Simulation summary

wurtzite GaN in P63mc, F on N's site next to Mg on Ga's site, in its lowest form at each charge
functional: HSE06
remark: a charge isn't stable at this strain; not checked against measurements
transition level above the valence band top at +2% biaxial strain in the (001) plane (+1/-1): 3.037 eV

alpha-Al$_{2}$O$_{3}$ in R-3c, Mg$_{\mathrm{Al}}$-Vac$_{\mathrm{Al}}$ pair, lowest-energy structure taken separately for each charge
functional: HSE06
remark: the spin is unsure; the pair may not be bound; the supercell may bias an open shell's anisotropy; its two charges lie on unlike sites or axes; a charge isn't stable at this strain; not checked against measurements
transition level above the valence band top at +2% biaxial strain in the (001) plane (-1/-2): 1.716 eV

ordered Hf$_{0.5}$Zr$_{0.5}$O$_{2}$ in Pc, Ga$_{\mathrm{Hf}}$-W$_{\mathrm{Hf}}$ pair, ordered alloy, lowest-energy configuration for each charge state
functional: HSE06
remark: the supercell may bias an open shell's anisotropy; it may have changed its form; not checked against measurements
transition level above the valence band top at +2% biaxial strain in the (001) plane (0/-1): 3.909 eV

4H-SiC in P6$_{3}$mc, F$_{\mathrm{C}}$-Si$_{\mathrm{C}}$ pair, lowest-energy structure taken separately for each charge
functional: HSE06
remark: it may have changed its form; not checked against measurements
transition level above the valence band top at +2% biaxial strain in the (001) plane (+1/0): 2.794 eV